compound, space group, method, intraband plasma frequency Ωp [eV], rms Fermi velocity √⟨v_F²⟩ [×10⁶ m/s], ħω_ln [meV], Allen–Dynes root-mean-square phonon frequency ω2 [meV], product λ⟨ω²⟩ of electron-phonon coupling strength and mean-square phonon energy [meV²], phonon energy at which the cumulative electron-phonon coupling λ(ω) reaches half its total [meV]
hexagonal SnAgTm, "P6_3mc, #186", DFT-r2SCAN, 2.1, 0.56, 11, 13, 15, 11
PrZn5, P6/mmm, DFT-r2SCAN, 4.5, 0.64, 10, 13, 88, 11